Crystal, Case, Functional, Remark, Bader charge on the attacked Sn atom [e], Partial charge (Bader) on the leaving O [e]
SnO2 (amorphous), "reaction Sn-O + H2O → Sn-OH + H-O of one molecule with one Sn-O bond, before the molecule arrives, at one 1.93 Å bond selected for its low-energy transition state, attacked Sn coordinated to 5 O, leaving O to 2 Sn at 128° to that bond", r2SCAN+rVV10, a learned potential made the glass, 2.50, -1.23